Computed values

formula	space group	method	result
RbSO2Br	Pmmn	r2SCAN+rVV10 shifted to the HSE06 gap	refractive index n along [100] at λ = 589 nm 2.98; RI at 589 nm (along b) 1.77; refractive index for 589 nm light polarised parallel to the c-axis 1.75
Am3O7U	Cmcm	r2SCAN+U shifted to the HSE06 gap	refractive index n along [100] at λ = 589 nm 2.55; RI at 589 nm (along b) 2.48; refractive index for 589 nm light polarised parallel to the c-axis 2.42
Ra4Cu2Sc2O9	Fmmm	r2SCAN shifted to the HSE06 gap	refractive index n along [100] at λ = 589 nm 2.00; RI at 589 nm (along b) 3.07; refractive index for 589 nm light polarised parallel to the c-axis 2.44
Ba2PbS6U	C2/m	r2SCAN shifted to the HSE06 gap+SOC	index of refraction at 589 nm along a principal axis tilted 17° from a 3.35; refractive index at 52° from [001] at a wavelength of 589 nm 3.41; RI at 589 nm (along b) 3.46